crystal, symmetry, system, theory, remark, result
Ti2WNi, P4/mmm, "(110) surface, 4.4 Å film", DFT-LDA, doubtful: it includes the strain energy of another functional's geometry, E_surf 2.6 J m-2
CuSiO3, Pmma, "Sn substituting for Si, 1 in 6", r2SCAN+rVV10, not the ground state, a-axis length 8.282 Å; unit cell dimension b 2.887 Å; c 4.779 Å; avg. dopant–NN distance (4 neighbors) 1.941 Å; volumetric strain based on volume per atom 1.990 %
MgZn3O4, I4/mmm, "(100) surface, 8.5 Å film", r2SCAN+D4, -, E_vac − E_VBM 4.9 eV
FeGe2, I4/mcm, "Rh dopant on a Ge site, 1 of 16 replaced", PET-OMat-S (machine-learned potential), -, substitution energy E_sub 0.1 eV
Ti2MoWCo6Pt6, I-42m, -, MACE-MPA-0 (machine-learned potential), -, volume per atom 14 A^3/atom
IrGe4 (001) surface, Ccce, 8.5 Å slab, r2SCAN+SOC, -, electron work function 4.6 eV
Al4B3As7, Imm2, "Zn dopant on a B site (site 2 of 2), 1 of 6 replaced", r2SCAN meta-GGA, -, a-axis length 3.737 Å; unit cell dimension b 26.52 Å; c 5.450 Å; avg. dopant–NN distance (4 neighbors) 2.428 Å; volumetric strain based on volume per atom 3.266 %
CsRbO2Cl (010) surface, Cm, 4.9 Å slab, DFT-LDA, doubtful: it includes the strain energy of another functional's geometry, E_surf 0.3 J m-2